compound	symmetry	system	measured	functional	remark	E_form [eV atom⁻¹]
Ti2Pt2AlP	R3m, no. 160	-	-	PBE	-	-0.89
Ti2RhAl	P4/mmm	-	-	LDA	doubtful: it includes the strain energy of another functional's geometry	-0.53
Al3N2Sb	P3m1, no. 156	-	-	MACE-MPA-0 (machine-learned potential)	doubtful: it relaxed to a cell whose proportions differ from the given one's by over 8%	-0.75
Ta2Zr3MoC6	P3m1	-	-	LDA	doubtful: it includes the strain energy of another functional's geometry	-0.72
Hf2Ta3N5	R-3m, no. 166	-	-	PBEsol	-	-1.45
LaRu3GeSi	P6/mmm, no. 191	-	-	PBEsol	-	-0.54
carborundum	P6_3/mmc, no. 194	-	SiC (phase not stated): formation enthalpy -15 kcal/mol (298 K)	PBEsol	-	0.43
CoNi2Cu3Sn2	Pm	-	-	MACE-MPA-0 (machine-learned potential)	-	-0.02
PdRuSi2	P21/m	-	-	optB88-vdW	doubtful: it includes the strain energy of another functional's geometry	-0.50
BaMnSb2	I4/mmm, no. 139	-	-	PET-OMat-S (machine-learned potential)	-	-0.46
ordered Hf0.75Zr0.25N	Imm2, no. 44	-	-	PBE	doubtful: it includes the strain energy of another functional's geometry	-1.88
HgSTe4	Pmmn, no. 59	-	-	PBE	doubtful	0.15
LiAlVP3	Ama2, no. 40	-	-	SCAN	doubtful: it includes the strain energy of another functional's geometry	-0.34
Sr3HfZr2O9	Cmmm, no. 65	-	-	SevenNet-0 (machine-learned potential)	-	-3.28
KLaHf2O6	Amm2, no. 38	relaxed from orthorhombic Amm2	-	MACE-MPA-0 (machine-learned potential)	-	-3.45
ordered Ba0.5Sr0.5RuO3	P4/mmm, no. 123	-	-	PBEsol	-	-1.87
Bi3P	Cm	-	-	PET-OMat-S (machine-learned potential)	-	0.12
ZrCuSn2	P4/nmm, no. 129	-	-	PBEsol	-	-0.40
Mg2CdSe2S	Cmc2_1, no. 36	-	-	PBEsol	-	-1.05
Pb3CGe2	I-4m2	-	-	PBE	-	0.75
yttrium mononitride	P-6m2, no. 187	-	YN (fcc, Fm-3m): formation enthalpy -71.5 kcal/mol (298 K)	PBE	-	-1.26
Ti5SiC6	P31m	-	-	MACE-MPA-0 (machine-learned potential)	-	-0.40
Nb2SnS	Imm2, no. 44	-	-	revTPSS	doubtful: it includes the strain energy of another functional's geometry	-0.45
ordered SnSe0.25S0.75	Pm, no. 6	-	-	PBEsol	doubtful: it includes the strain energy of another functional's geometry	-0.48